{"compound": "orthorhombic chromium monoarsenide", "method": "PBE", "formation energy per atom [eV per atom]": -0.2}